r2SCAN+rVV10 and r2SCAN predicts that SbF5 in C2/c, No. 15 has a strongest infrared line wavenumber of 464 cm-1, an integrated intensity of the strongest infrared absorption band of 268 km/mol, a sum of IR intensities of 1126 km/mol and a highest polar longitudinal optical phonon frequency of 749 cm-1.

r2SCAN gives full-Heusler Ni2HfSn in Fm-3m a λe-ph of 0.52, a percentage of the electron-phonon coupling constant λ from the three lowest branches of 63 %, a Tc of 0.98 K, a Tc (anisotropic) of 1.0 K, a Tc (McMillan) of 1.1 K and a critical temperature Tc estimated with the Allen–Dynes equation of 1.1 K.

r2SCAN gives BaLa2Sc2O7 in P42/mnm an rms atomic displacement of barium per Cartesian direction at 0 K of 0.037 Å, an rms atomic displacement of lanthanum per Cartesian direction at 0 K of 0.033 Å, an rms atomic displacement of scandium per Cartesian direction at 0 K of 0.039 Å and an rms atomic displacement of oxygen per Cartesian direction at 0 K of 0.061 Å.

r2SCAN+U predicts that InFeTeO6 in P4_2nm, No. 102 (remark: without LO-TO splitting) has a highest-frequency Γ mode without LO–TO splitting of 772 cm-1.

r2SCAN+rVV10 gives InSb2Se3 in P-3m1, No. 164 a centroid of the phonon DOS of 112 cm-1, a Debye temp. (from avg. phonon frequency) of 215 K, a largest gap in the phonon spectrum of 0 cm-1, a zero-point energy of 20.8 meV atom⁻¹ and a cV(298 K) of 0.244 J/(g K).

r2SCAN+U gives double perovskite OsFeCa2O6 in P2_1/c, No. 14 (temp. 300 K) a cubic anharmonicity of the forces at classical thermal amplitudes as a percentage of the harmonic term of 16, a four-phonon share of heat-carrying phonon scattering in per cent of 7 and a percentage contribution of tunneling to thermal conductivity of 10.

HSE06 + spin-orbit coupling gives holes in Ag2InAlSe4 in I-4 a Seebeck coefficient at 900 K and a carrier concentration of 1e+18 cm⁻³ of 730 μV/K, a Seebeck coefficient at 900 K and a carrier concentration of 1e+19 cm⁻³ of 532 μV/K, a Seebeck coefficient at 900 K and a carrier concentration of 1e+20 cm⁻³ of 338 μV/K and a Seebeck coefficient at 900 K and a carrier concentration of 1e+21 cm⁻³ of 162 μV/K.

r2SCAN+rVV10 gives Al2MgSe2S2 in R-3m, No. 166 (temp. 300 K) a 50% quantile of the κL-weighted phonon frequency distribution for a 100 nm grain size of 91 cm-1 and a 90% quantile of the κL-weighted phonon frequency distribution for a 100 nm grain size of 142 cm-1.

r2SCAN gives Li7NbO6 in R3 a maximum TSM electromechanical coupling k² of 7.0 %, a maximum effective transverse piezoelectric coefficient e31,f of 0.86 C/m2 and a highest figure of merit for piezoelectric energy harvesting of 6.5 GPa.

r2SCAN + spin-orbit coupling gives holes in the valence band of Mo2WSe6 in P3m1, No. 156 (remark: The undoped crystal's own electrons and holes change the coefficient by 10 μV/K or more up to 10¹⁸ per cm³ at 900 K, and the second set's often at heavier doping and lower temperature too. Those values hang on the gap, and on giving electrons and holes the same relaxation time. r2SCAN usually makes a gap too narrow. HSE06 gives these bands a gap of 1.31 eV) a Seebeck coefficient at 600 K and a carrier concentration of 1e+18 cm⁻³ of 576 μV/K, a Seebeck coefficient at 600 K and a carrier concentration of 1e+19 cm⁻³ of 380 μV/K, a Seebeck coefficient at 600 K and a carrier concentration of 1e+20 cm⁻³ of 192 μV/K and a Seebeck coefficient at 600 K and a carrier concentration of 1e+21 cm⁻³ of 70 μV/K.

HSE06 + spin-orbit coupling gives conduction-band electrons in TaInSr2O6 in C2/m, No. 12 a maximum PF/τ at room temperature of 6.4 ×10¹⁰ W/(m K² s), a maximum PF/τ at 600 K of 13 ×10¹⁰ W/(m K² s) and a maximum PF/τ at 900 K of 19 ×10¹⁰ W/(m K² s).

r2SCAN+rVV10 predicts that CdZnSe2 in R3m has a root-mean-square displacement of cadmium along the c axis at 298 K of 0.134 Å, a r.m.s. amplitude of thermal vibration of Cd transverse to the c-axis at T = 298 K of 0.147 Å, a root-mean-square displacement of zinc along the c axis at 298 K of 0.124 Å, a r.m.s. amplitude of thermal vibration of Zn transverse to the c-axis at T = 298 K of 0.127 Å, a root-mean-square displacement of selenium along the c axis at 298 K of 0.112 Å and a r.m.s. amplitude of thermal vibration of Se transverse to the c-axis at T = 298 K of 0.119 Å.

HSE06 + spin-orbit coupling gives electrons in CsAuTe in Pmma a Seebeck coefficient at 900 K and a carrier concentration of 1e+18 cm⁻³ of -519 μV/K, a Seebeck coefficient at 900 K and a carrier concentration of 1e+19 cm⁻³ of -322 μV/K and a Seebeck coefficient at 900 K and a carrier concentration of 1e+20 cm⁻³ of -142 μV/K.

r2SCAN+rVV10 and r2SCAN predicts that MgZnTe2 in Pmn21 has a max. longitudinal piezo coefficient e of 0.12 C/m2, a maximum longitudinal piezoelectric strain coefficient of 2.4 pC/N, a max. piezo charge constant d (shear mode) of 4.1 pC/N, an abs(dh) of 0.1 pC/N, a maximum longitudinal piezoelectric voltage coefficient of 30.6 mV m/N and a maximum k_t² of 0.2 %.

r2SCAN + spin-orbit coupling predicts that holes in the valence band of ZnMg2O3 in Cmc2_1, No. 36 has a maximum PF/τ at room temperature of 14 ×10¹⁰ W/(m K² s), a maximum PF/τ at 600 K of 28 ×10¹⁰ W/(m K² s) and a maximum PF/τ at 900 K of 31 ×10¹⁰ W/(m K² s).

r2SCAN+rVV10 and r2SCAN predicts that BaSrMgP2 in Cmc21 has a Froehlich coupling parameter of the electron polaron of 0.975, a binding energy of the electron polaron of 33 meV, a m*_pol (electron) of 0.47 mₑ, a hole polaron coupling constant (Froehlich alpha) of 1.29, a h⁺ polaron binding energy of 43 meV and a m_pol (holes) of 1.0 mₑ.